DFT results

GeBi2S4 (space group R-3m), sheet, 1 layer by r2SCAN+rVV10 → average distance from each atom to its closest neighbor 2.719 Å, thickness t measured between outermost atomic centres 9.744 Å, a-axis length 3.951 Å
CsCl-type GdCu (110) surface, 7.3 Å film by PBEsol → average distance from each atom to its closest neighbor 2.896 Å, film thickness measured between the outermost atomic centers 4.899 Å, minimum nearest-neighbour distance 2.802 Å
Nb3V4Sn2 (space group P-3m1), (11-20) surface, 4.5 Å film by r2SCAN → average distance from each atom to its closest neighbor 2.500 Å, film thickness measured between the outermost atomic centers 2.962 Å, minimum nearest-neighbour distance 2.400 Å
ZrRh₅Al₄, (101)-oriented film, about 9 Å thick (on the ordered crystal's own axes), with Mg for the outermost Al by PBEsol → average distance from each atom to its closest neighbor 2.526 Å, thickness t measured between outermost atomic centres 8.518 Å, distance from a substituted site to the nearest host atom in the film 2.613 Å
Ti₃TaRu₂ (110) surface (space group P4/mmm), 8.6 Å film by r2SCAN → average distance from each atom to its closest neighbor 2.594 Å, film thickness measured between the outermost atomic centers 6.571 Å, minimum nearest-neighbour distance 2.524 Å
CaMgNi₂In₄ (010) surface (space group Amm2), 8.4 Å film by r2SCAN → average distance from each atom to its closest neighbor 2.639 Å, film thickness measured between the outermost atomic centers 6.546 Å, minimum nearest-neighbour distance 2.552 Å
TaNb₆Ru₇ (100) surface (space group C2/m), 9.2 Å film by r2SCAN → average distance from each atom to its closest neighbor 2.576 Å, film thickness measured between the outermost atomic centers 7.605 Å, minimum nearest-neighbour distance 2.411 Å
HgZn2Se3 (space group Cc), (010) surface, 6.2 Å film by HSE06 → average distance from each atom to its closest neighbor 2.439 Å, film thickness measured between the outermost atomic centers 4.317 Å, minimum nearest-neighbour distance 2.393 Å
PbGeSi₁₆C₂ (space group Cm) by PBEsol (remark: doubtful: the cells may differ in a second way, such as a distortion that only some of them made, so their differences needn't come from the stated change) → average distance from each atom to its closest neighbor 2.218 Å
dicopper tin trisulfide (100) surface (space group Cmc2₁), 11.4 Å film by r2SCAN → average distance from each atom to its closest neighbor 2.270 Å, film thickness measured between the outermost atomic centers 9.859 Å, minimum nearest-neighbour distance 2.212 Å
La₂Ni₄P₃ (100) surface (space group I4̄m2), 3.9 Å film by r2SCAN → average distance from each atom to its closest neighbor 2.348 Å, film thickness measured between the outermost atomic centers 2.694 Å, minimum nearest-neighbour distance 2.163 Å
IrIn₂O₆ (100) surface (space group Pnnm), 10.0 Å film by r2SCAN → average distance from each atom to its closest neighbor 1.954 Å, film thickness measured between the outermost atomic centers 9.392 Å, minimum nearest-neighbour distance 1.831 Å
Au₅Ag₆Ga (001) surface (space group Immm), 17.9 Å film by r2SCAN → average distance from each atom to its closest neighbor 2.827 Å, film thickness measured between the outermost atomic centers 16.27 Å, minimum nearest-neighbour distance 2.683 Å
V2Fe3Si (space group P63/mmc), (10-10) surface, 4.0 Å film by r2SCAN (remark: doubtful) → average distance from each atom to its closest neighbor 2.293 Å, film thickness measured between the outermost atomic centers 3.250 Å, minimum nearest-neighbour distance 2.224 Å
NbVB (100) surface (space group I4/mmm), 4.9 Å film by r2SCAN → average distance from each atom to its closest neighbor 2.303 Å, film thickness measured between the outermost atomic centers 3.650 Å, minimum nearest-neighbour distance 2.182 Å
Ti₂TaGe₆ (001) surface (space group C222), 13.5 Å film by r2SCAN → average distance from each atom to its closest neighbor 2.625 Å, film thickness measured between the outermost atomic centers 11.51 Å, minimum nearest-neighbour distance 2.583 Å